{"formula": "Fe6Si", "sg": "R-3m", "xc": "DFT-r2SCAN", "principal component of the electric field gradient at the silicon site [×10²¹ V/m²]": -0.02}
{"formula": "Rb3Ba2PuO6", "sg": "C2/m", "xc": "r2SCAN+U", "size of the spin moment per plutonium atom with spin-orbit interaction included [Bohr magnetons]": 2.65, "total spin moment M_spin with spin–orbit coupling (SOC) [μB per formula unit]": 2.84}
{"formula": "Y2Co3Ga", "sg": "P63/mmc", "xc": "DFT-r2SCAN", "net magnetization [T]": 0.47, "DOS spin polarization at EF [%]": -57}
{"formula": "Mg2SbS", "sg": "R-3m", "xc": "DFT-r2SCAN", "interband contribution to ε2 at 0.5 eV": 0.04, "interband contribution to ε2 at 0.75 eV": 0.13, "interband contribution to ε2 at 1 eV": 0.21, "interband contribution to ε2 at 1.25 eV": 3.0, "interband contribution to ε2 at 1.5 eV": 8.5, "interband contribution to ε2 at 2 eV": 4.2}
{"formula": "BaPb2MnCl8", "sg": "P2/m", "xc": "r2SCAN+U+rVV10", "shortest Mn–Cl distance [Å]": 2.55, "shortest Pb–Cl distance [Å]": 2.88, "shortest Ba–Cl distance [Å]": 3.02}
{"formula": "hexagonal LiBH4", "sg": "P63mc", "xc": "DFT-HSE06", "calculated direct gap Eg^dir [eV]": 8.49, "calculated energy gap including spin-orbit interaction [eV]": 8.13}
{"formula": "BaPdIrO6", "sg": "P312", "xc": "DFT-r2SCAN", "mean atoms-in-molecules (AIM) basin volume for Ba [Å3]": 26.0, "mean atoms-in-molecules (AIM) basin volume for Pd [Å3]": 11.2, "mean atoms-in-molecules (AIM) basin volume for Ir [Å3]": 10.9, "mean atoms-in-molecules (AIM) basin volume for O [Å3]": 14.6}
{"formula": "Eu2Ni12P7", "sg": "P-6", "xc": "DFT-r2SCAN", "Eu 5d contribution to N(EF) in states per eV per Eu atom": 0.51, "Eu 4f contribution to N(EF) in states per eV per Eu atom": 0.92, "Ni 3d contribution to N(EF) in states per eV per Ni atom": 0.75, "P 3p contribution to N(EF) in states per eV per P atom": 0.41}
{"formula": "C6H8Cu2I2N2", "sg": "P-1", "xc": "r2SCAN+rVV10 shifted to the HSE06 gap", "refractive index for 589 nm light polarised at an angle of 24° to the a-axis": 1.95, "refractive index at 589 nm at 50° to the c axis": 2.04, "refractive index at 589 nm for light polarized at 36° to b": 2.08}
{"formula": "KCePuS4", "sg": "Imma", "xc": "r2SCAN+rVV10", "principal component of the electric field gradient at the potassium site [×10²¹ V/m²]": -0.22, "(Vxx − Vyy)/Vzz at the K site": 0.16, "abs(CQ) for K [MHz]": 0.325, "highest pure quadrupole resonance frequency of potassium [MHz]": 0.163}
{"formula": "TaPd2Cu2", "sg": "C2/m", "xc": "DFT-r2SCAN", "interband contribution to ε2 at 3 eV": 18, "interband contribution to ε2 at 5 eV": 9.4}
{"formula": "ZnMnHfS4", "sg": "Imma", "xc": "DFT-r2SCAN", "shortest Zn–S distance [Å]": 2.31, "shortest Hf–S distance [Å]": 2.53, "shortest Mn–S distance [Å]": 2.53}
{"formula": "Ca3AgZn2", "sg": "P4/mmm", "xc": "DFT-r2SCAN", "Ca 3d contribution to N(EF) in states per eV per Ca atom": 0.69, "Ag 4d contribution to N(EF) in states per eV per Ag atom": 0.029, "Zn 3d contribution to N(EF) in states per eV per Zn atom": 0.006}
{"formula": "LuNiGe2", "sg": "Cmcm", "xc": "DFT-r2SCAN", "bare intraband plasma frequency ħω_p [eV]": 4.74, "minimum Drude plasma frequency over polarization directions [eV]": 3.58, "first (lowest) plasmon energy [eV]": 16.97, "solar absorptance of an opaque sample [%]": 44, "luminous transmittance T_lum for a 10 nm thin film [%]": 26, "spectral width of the indefinite-permittivity range [eV]": 0.00}
{"formula": "Mg4NiBi2", "sg": "I4/mcm", "xc": "DFT-r2SCAN", "interband contribution to ε2 at 0.5 eV": 114, "interband contribution to ε2 at 0.75 eV": 65, "interband contribution to ε2 at 1 eV": 41, "interband contribution to ε2 at 1.25 eV": 36, "interband contribution to ε2 at 1.5 eV": 31, "interband contribution to ε2 at 2 eV": 19}
{"formula": "AlHf4N3", "sg": "P63/mmc", "xc": "DFT-HSE06", "calculated energy gap including spin-orbit interaction [eV]": 0.00}
{"formula": "YPdGa3", "sg": "I-4m2", "xc": "DFT-r2SCAN", "closest Ga–Ga contact distance [Å]": 2.42, "shortest Pd–Ga distance [Å]": 2.53, "shortest Y–Ga distance [Å]": 3.15}
{"formula": "Ho2(CO3)3", "sg": "I213", "xc": "DFT-HSE06", "remark": "4f levels left out", "calculated direct gap Eg^dir [eV]": 7.90}
{"formula": "Ca3Cu7Ga2", "sg": "R-3m", "xc": "DFT-r2SCAN", "average QTAIM charge of Ca [e]": 1.33, "average QTAIM charge of Cu [e]": -0.53, "average QTAIM charge of Ga [e]": -0.14}
{"formula": "Ba3ZnGa4", "sg": "Pmmn", "xc": "DFT-r2SCAN", "interband contribution to ε2 at 0.5 eV": 22, "interband contribution to ε2 at 0.75 eV": 17, "interband contribution to ε2 at 1 eV": 17, "interband contribution to ε2 at 1.25 eV": 21, "interband contribution to ε2 at 1.5 eV": 20, "interband contribution to ε2 at 2 eV": 19}
{"formula": "MnAuSe2", "sg": "Ibam", "xc": "r2SCAN+rVV10", "mean atoms-in-molecules (AIM) basin volume for Mn [Å3]": 11.3, "mean atoms-in-molecules (AIM) basin volume for Au [Å3]": 24.9, "mean atoms-in-molecules (AIM) basin volume for Se [Å3]": 28.3}
{"formula": "Cr2MoO6", "sg": "P42/mnm", "xc": "r2SCAN+U", "⟨μ_spin(Cr)⟩ including induced moments [Bohr magnetons]": 3}
{"formula": "Tl2ThSnTe4", "sg": "P2/m", "xc": "r2SCAN + SOC", "VB spin splitting [meV]": 0.00, "α (VB spin splitting) [eV Å]": 0.00, "CB spin splitting [meV]": 0.00, "spin-splitting parameter α of the conduction band [eV Å]": 0.00}
{"formula": "Sc5Ga", "sg": "Cmmm", "xc": "DFT-r2SCAN", "elastic constant C11 [GPa]": 96.3, "elastic constant C12 [GPa]": 43.9, "elastic constant C13 [GPa]": 46.1, "elastic constant C22 [GPa]": 105, "elastic constant C23 [GPa]": 43.7, "elastic constant C33 [GPa]": 96.2}